Computed values

When La₄MgAgPb₂ (P4/mmm) (3/3 superlattice) is calculated with OFR2 (remark: doubtful: it includes the strain energy of another functional's geometry), the formation energy per atom is -0.45 eV per atom.

We ran MS2 on CaHgGe (P6₃/mmc) (remark: doubtful: it includes the strain energy of another functional's geometry) and found that its formation energy per atom is -0.50 eV per atom.

We ran HSE06 hybrid DFT on Nb₂Pd₃Pt₃ (Pmmm) (1/1 superlattice) and found that its formation energy per atom is -0.71 eV per atom.

We ran GGA-PBEsol on BaPbBr (R-3m) and found that its formation energy per atom is -1.39 eV per atom.

We ran vdW-DF2 on MnCo (Cmcm) (remark: doubtful: it includes the strain energy of another functional's geometry) and found that its formation energy per atom is 0.11 eV per atom.

When KBiSTe (P2₁/m) is calculated with DFT-LDA (remark: doubtful: it includes the strain energy of another functional's geometry), the formation energy per atom is -0.74 eV per atom.

We ran GGA-PBEsol on Na₂TiAlTe₄ (P-3m1) (2/2 superlattice) and found that its formation energy per atom is -0.70 eV per atom.

When Zr₂Ta₂SeSTe₆ (P3m1) (1/1 superlattice) is calculated with rev-vdW-DF2, the formation energy per atom is -0.75 eV per atom.

When MnCoN₂ (P-4m2) (1/1 superlattice) is calculated with SevenNet-0 (machine-learned potential), the formation energy per atom is -0.17 eV per atom.

When Ti₂ZnCdMg₄ (P4/mmm) (1/1 superlattice) is calculated with HSE06 hybrid DFT (remark: not the ground state; doubtful), the formation energy per atom is 0.00 eV per atom.

When SrMg2SnGe (I4mm) (3 + 3 superlattice) is calculated with GGA-PBEsol, the formation energy per atom is -0.47 eV per atom.

When Ru₂BC (P-6m2) (1/1 superlattice) is calculated with MS-PBEl, the formation energy per atom is 0.13 eV per atom.